Calculated properties

| Compound | Space group | Theory | Remark | Result |
|---|---|---|---|---|
| Ga2Ge2O7 | C2/m | DFT (LDA) | - | theoretical smallest direct gap 2.914 eV |
| Mg2V2O7 | C2/m | SCAN+rVV10 | doubtful | mean electron mass 2.36 electron masses |